hydroxylated α-Al₂O₃(0001) (15.3 bridging OH/nm²), Al atom (bonded to 3 I, and to 3 O of the surface) of intact adsorbed AlI3, surface concentration Γ = 0.73 nm⁻² / r2SCAN ΔSCF on r2SCAN+rVV10 geometries (remark: not checked against measurements) / core-level Al 2p3/2 binding-energy shift (relative to Al bonded to 3 I in gaseous AlI3): -2.85 eV / initial-state part of the Al 2p3/2 shift (relative to Al bonded to 3 I in gaseous AlI3): -2.18 eV / final-state (screening) part of the Al 2p3/2 shift (relative to Al bonded to 3 I in gaseous AlI3): -0.67 eV
F/AlN(0001) at θ = 0.75 F per surface Al, surface Al atom (bonded to 3 N and F; 1.8 Å below the adsorbate-free surface's top heavy atom) beside intact adsorbed HCl, surface concentration Γ = 1.00 nm⁻² / HSE06 ΔSCF on r2SCAN+rVV10 geometries (remark: its lab check passed, but had no case like this; the slab has an unscreened polarization field; the slab's own field lowers the top's lines by roughly 0.55 eV against the substrate's; at best metastable, as a reacted form is lower; a bond of the surface opens) / core-level Al 2p3/2 binding-energy shift (relative to the substrate's own line): 1.14 eV